Calculated properties

## ScCuAg [#123]
DFT-r2SCAN results
electronic DOS at the Fermi energy: 0.35 per eV per atom

## FeRhIr4 [#47]
DFT-r2SCAN results
electronic DOS at the Fermi energy: 0.90 per eV per atom

## Y4Pd2In5 [#10]
DFT-r2SCAN results
electronic DOS at the Fermi energy: 0.57 per eV per atom

## Y3Ir2Ga7 [#65]
DFT-r2SCAN results
electronic DOS at the Fermi energy: 0.43 per eV per atom

## SmIrGe2 [#71]
DFT-r2SCAN results
electronic DOS at the Fermi energy: 0.31 per eV per atom

## Sc2Zn3Al3 [#38]
DFT-r2SCAN results
electronic DOS at the Fermi energy: 0.39 per eV per atom

## Sc2Fe3Si [#194]
DFT-r2SCAN results
electronic DOS at the Fermi energy: 0.20 per eV per atom

## Zn6Ga12Sn [#166]
DFT-r2SCAN results
electronic DOS at the Fermi energy: 0.35 per eV per atom

## Ca2PtSn3 [Cm]
DFT-r2SCAN results
electronic DOS at the Fermi energy: 0.42 per eV per atom

## TiVTe4 [#12]
r2SCAN+rVV10 results
electronic DOS at the Fermi energy: 0.46 per eV per atom

## Mg2Ir5InB2 [#127]
DFT-r2SCAN results
electronic DOS at the Fermi energy: 0.25 per eV per atom

## Ti4MoBi2 [#140]
DFT-r2SCAN results
electronic DOS at the Fermi energy: 0.64 per eV per atom